Calculated properties

SiO$_{2}$ on strained Si$_{0.5}$Ge$_{0.5}$(001) lattice-matched in plane to Si, Si atom (bonded to 1 H at 1.47 Å, 2 O at 1.62 to 1.76 Å and 1 Si at 2.31 Å; bonded to the added H; 0.2 Å into the Si0.5Ge0.5 from the interface) at interstitial H (charge +1; 0.4 Å into the amorphous SiO2 from the interface) in a stack by r²SCAN ΔSCF on HSE06 geometries (remark: atoms' shifts narrowly missed their lab check; one small model of the interface; the alloy is an ordered stand-in; includes a wider rearrangement of the stack; the frozen core made Si's shifts 12% too large in test molecules) → Si 2p core-level shift (CLS) from the mean binding energy inside the Si$_{0.5}$Ge$_{0.5}$ in the absence of the defect 2.76 eV
ordered Hf$_{0.5}$Zr$_{0.5}$O$_{2}$ (Pc), tungsten substitutional on hafnium complexed with an aluminum substitutional on hafnium, polar orthorhombic phase, Hf and Zr in alternate (001) planes, charge -1, spin 1, about C1 symmetry, nucleus: Zr with 7 O at 2.09 to 2.29 Å, 3.38 Å from the atom with the most spin by r²SCAN on HSE06 geometries → N↑ − N↓ in the atom's Voronoi cell 0.010 electrons
amorphous Ga2O3, O atom (neighbours Ga at 1.82 Å (which has 4 O), Ga at 1.83 Å (4 O), Ga at 2.18 Å (5 O); 2.43 Å from the defect) at an O vacancy (charge +2; the missing O was bonded to 3 Ga; nearest metals Ga at 1.9 Å, Ga at 2.1 Å, Ga at 2.4 Å, Ga at 3.5 Å and Ga at 3.5 Å), 1 eV broadening, energy scale calibrated to ZnO's measured peak by r²SCAN with a full core hole (remark: such values missed their lab check; a learned potential made the glass) → oxygen K-edge photoabsorption onset (defined by σ reaching 0.25 Mb) 531.99 eV, center of mass of the O K-edge XAS spectrum between 528 and 548 eV 538.81 eV, 1st peak energy in O K-XANES (of 3 peaks) 534.4 eV, O K-edge photoabsorption peak location (no. 2 of 3) 537.7 eV, energy of the 3rd of 3 absorption maxima at the oxygen K edge 540.4 eV
amorphous InGaZnO4, reaction Zn-O + NH3 → Zn-NH2 + H-O of one molecule with one Zn-O bond, at one 1.97 Å bond picked as typical, with the attacked Zn bonded to 5 O, and the leaving O to 1 Zn and 3 In at angles of 92°, 115° and 139° to the bond by r²SCAN on r²SCAN+rVV10 geometries (remark: the same calculation in r2SCAN+rVV10 missed its lab check on reaction energies; a learned potential made the glass; other bonds change too; the search is unsure in glasses with a metal; the attacked bond doesn't fully break) → reaction energy ΔE referenced to the isolated molecule and the bare glass, negative if favorable 1.78 eV
oxidation of the Si-H bond in the SiGe cluster model SiH(GeH$_{3}$)(OH)-H by aqueous peracetic acid, 3 additional explicit water molecules, 1 M etchant, stepwise oxidation by r²SCAN-D4/SMD//B3LYP-D4 (remark: this method missed its lab check) → complexation free energy at 25 °C (reactant complex minus separated reactants) 15.1 kJ/mol, relative Gibbs energy of intermediate 1 (adduct, 25 °C, separated reactants = 0) 52.6 kJ/mol, ΔG(separated reactants → adduct Int2) at 25 °C 31.4 kJ/mol, Gibbs energy of the third transition state relative to the separated reactants (H-O forms, Si-H breaks, O-O breaks and 3 H transfers, 25 °C) 55.7 kJ/mol, ΔG(separated reactants → product complex) at 25 °C -426.1 kJ/mol
aqueous-phase conversion of [TeO(C$_{2}$O$_{4}$)(OH)$_{3}$]⁻ to [TeO(C$_{2}$O$_{4}$)(OH)$_{4}$]²⁻ that consumes H$_{2}$O and liberates H⁺, ligand, in any protonation state: oxalate by LC-ωPBE-D3(BJ)/SMD//B3LYP-D4 with no outer waters and a literature proton hydration energy (remark: the same calculation in ωB97M-V/SMD missed its lab check; the method's mean absolute error on like measurements is 4.1 log units) → acid dissociation constant (pKa) at 25 °C 10.6
arsenic vacancy near the Al$_{2}$O$_{3}$/In$_{0.5}$Ga$_{0.5}$As(110) interface, 3.1 Å into the In0.5Ga0.5As from interface 1, the upper (110) face of In0.5Ga0.5As against Al2O3, at a site bonded to 2 Ga + 2 In, Fermi level at the VBM of In0.5Ga0.5As, against grey As by r2SCAN (remark: one site in one model; not converged with the cell's size; not checked against measurements) → E$_{f}$ (q = +1) 1.74 eV
amorphous In-Ga-Zn oxide (In:Ga:Zn = 2:1:2), mean spectrum of 8 random O atoms, defect-free, quenched sample 6, 1 eV broadening, energy scale calibrated to ZnO's measured peak by LAK with a full core hole on r²SCAN geometries (remark: such values missed their lab check; a learned potential made the glass) → oxygen K-edge photoabsorption onset (defined by σ reaching 0.25 Mb) 531.60 eV, center of mass of the O K-edge XAS spectrum between 528 and 548 eV 538.47 eV, 1st peak energy in O K-XANES (of 2 peaks) 534.3 eV, O K-edge photoabsorption peak location (no. 2 of 2) 538.2 eV
h-BN-like ZnS with 50% Cd substitution on the cation sublattice, layers constrained to be planar, fully relaxed Zn$_{24}$Cd$_{24}$S$_{48}$ supercell, one special quasi-random structure by LDA (remark: not checked against measurements) → a lattice parameter 4.112 Å, cell parameter c 5.619 Å
bare (0001)-oriented β-Si$_{3}$N$_{4}$ surface, N atom (bonded to 2 C and Ta, and to Si of the surface; one of 2 alike) of intact adsorbed Ta(NtBu)(NEt2)3, adsorption density 0.67 nm⁻² by r²SCAN+rVV10 (remark: the surface is metastable, as it has a lower form) → N-C bond length (min) 1.51 Å, longest N–C bond length 1.52 Å, N–Ta bond length 2.24 Å, N–Si bond length to the surface 1.86 Å, height z (z = 0 at the top heavy atom of the adsorbate-free surface) 1.5 Å
substitutional N on an O site near the amorphous HfO$_{2}$/amorphous InGa$_{3}$Zn$_{2}$O$_{8}$ interface, at a depth of 5.5 Å in amorphous HfO$_{2}$ from interface 1, 4-fold coordinated by Hf by HISS (remark: one site in one model; includes a wider rearrangement of the stack; the same calculation in HSE06 missed its lab check) → effective electron correlation energy, U_eff, of the defect in charge state +2 0.91 eV, effective electron correlation energy, U_eff, of the defect in charge state +1 -0.70 eV, effective electron correlation energy, U_eff, of the defect in charge state 0 0.22 eV
cubic MgO (Fm-3m), boron substitutional on magnesium complexed with a boron substitutional on magnesium, charge -1, C2v symmetry, local vibrational mode: the highest of 5, shared by the defect's B and B by r2SCAN (remark: its lab check passed, but had no case like this) → ω$_{harm}$ 1429 cm^-1, harmonic vibrational wavenumber after ¹¹B → ¹⁰B substitution at both B sites of the defect 1494 cm^-1
cubic Mo (Im-3m), Ta_Mo + C_i defect complex, 108-site supercell, pair separation 1.99 Å, 4 common host neighbors, C coordinated by 5 Mo by r2SCAN (remark: not checked against measurements) → binding energy (positive for attraction) -0.239 eV
reaction of H$_{3}$O⁺(aq) with the low-k SiOCH model cluster Si(OSiH$_{3}$)$_{2}$(CH$_{3}$)-OSiH$_{3}$ that hydrolyzes the Si–O bond, associative alternative to the lowest reaction path identified, at 1 M etchant with 3 more explicit waters by ωB97M-V/C-PCM//B3LYP-D4 (remark: this method missed its lab check; probably too high, as the hydronium must stay beside the bond) → activation free energy at 25 °C (largest rise from the reactants or any earlier minimum) 102.0 kJ/mol
alpha-quartz SiO$_{2}$, silver substitutional on silicon, total magnetic moment 1 μB for q = 0 and 0 μB for q = -1 by HSE06 → (0/-) defect level above the top of the valence band 2.24 eV, (0/-) defect level below the bottom of the conduction band 5.58 eV
gas-phase oxidative addition WCp2 + GeH4 → WH(GeH3)Cp2 by transition-state theory with Eckart tunneling on r²SCAN-D4//ωB97X-D3(BJ) (remark: the same calculation in ωB97M-V missed its lab check on rates; spin-contaminated; needs a change of spin, so may be far slower; another path, which needs no crossing of spins, may set the rate; may be far slower at low pressure; strong spin-orbit coupling is left out) → log10 of the singlet-channel high-pressure limiting rate coefficient in cm³ molecule⁻¹ s⁻¹ at 100 °C -16.2, log10 of the singlet-channel high-pressure limiting rate coefficient in cm³ molecule⁻¹ s⁻¹ at 200 °C -15.5, log10 of the singlet-channel high-pressure limiting rate coefficient in cm³ molecule⁻¹ s⁻¹ at 300 °C -14.9, log10 of the singlet-channel high-pressure limiting rate coefficient in cm³ molecule⁻¹ s⁻¹ at 400 °C -14.5
amorphous In-Zn mixed oxide with a molar In-to-Zn ratio of 1:5, O atom (bonded to 1 In and 3 Zn at 1.98 to 2.10 Å), melt-quench model no. 5, without defects by HSE06 on r²SCAN geometries (remark: such values missed their lab check; a learned potential made the glass; the sign means little, as η is near 1) → ¹⁷O quadrupole coupling constant (C_Q) 3.13 MHz
Al3Hf (I4/mmm), free-standing 0.66 nm thick (001) film, D022 structure, 3 atomic layers, both faces Al-terminated, 300 K, current along [110] by PBEsol + non-self-consistent spin-orbit coupling on rescaled r²SCAN geometries (remark: not checked against measurements) → ballistic conductance divided by width (G$_{b}$/W) 5.03 G₀/nm, ballistic conductance per unit area 0.587 ×10¹⁵ S/m², conductance per unit cross section relative to bulk in the ballistic limit 1.29, σ/σ$_{bulk}$ in the constant relaxation time approximation with τ = τ$_{bulk}$ 0.905
Rh (Fm-3m), free-standing 1.67 nm diameter [110] nanowire, 43 atoms per repeat, 300 K, current along the wire by PBEsol on rescaled r²SCAN geometries (remark: not checked against measurements; functionals differ widely on its moments) → Sharvin conductance 44.1 G₀, ballistic conductance per unit area 1.57 ×10¹⁵ S/m², conductance per unit cross section relative to bulk in the ballistic limit 0.676, σ/σ$_{bulk}$ in the constant relaxation time approximation with τ = τ$_{bulk}$ 0.391
m-Hf$_{0.5}$Zr$_{0.5}$O$_{2}$ in P21/c co-substituted on the anion sublattice by N (3.12%) and F (3.12%), fully relaxed Hf$_{16}$Zr$_{16}$O$_{60}$N$_{2}$F$_{2}$ supercell, one special quasi-random structure by PBEsol (remark: not checked against measurements) → ε$_{∞}$ (mean) 5.16
Aurivillius-phase Ta$_{2}$Bi$_{2}$SrO$_{9}$ (Cmc2$_{1}$), yttrium substitutional on bismuth by r2SCAN → shortest Y–O bond length, q = +4 2.22 Å, Δr(Y) from the lattice site, q = +4 0.98 Å, shortest Y–O bond length, q = 0 2.21 Å, Δr(Y) from the lattice site, q = 0 0.08 Å
W (Im-3m), ordered alloy formed by replacing 1 out of every 16 W atoms with Os, charge-neutral W$_{15}$Os cell with Pm-3m symmetry, uniaxial tensile loading along [100], all other stress components relaxed to zero by r2SCAN → lateral strain normal to both the tensile axis and [010] at 15% elongation -4.7 %
chlorinated α-phase Al$_{2}$O$_{3}$(0001) bearing 5.1 terminal chlorine (Cl) and 5.1 bridging OH groups per nm², C atom (in C4H10AlO; bonded to 3 H and C; 1.4 Å above the adsorbate-free surface's top heavy atom) of the adsorbed product of the step O-H* + AlMe2(OiPr) → O-AlMe(OiPr)* + CH4, adsorption density 0.73 nm⁻² by HSE06 ΔSCF on r²SCAN+rVV10 geometries (remark: not checked against measurements; the product may have lower forms) → C 1s binding energy shift relative to C bonded to 3 H and C in gas-phase AlMe2(OiPr) 0.54 eV
AlH(CH$_{3}$)$_{2}$* dissociation to AlH(CH$_{3}$)* and CH$_{3}$* on Al–Rh-terminated RhAl(110) with an adlayer of 15.8 Al atoms nm⁻², lateral cell area: 1.01 nm² by r²SCAN+rVV10//rev-vdW-DF2 (remark: this method puts whole depositions too far uphill; the surface itself rearranges; an adsorbed state may be short-lived) → reaction energy relative to isolated adsorbed species, without coadsorbate interactions 0.05 eV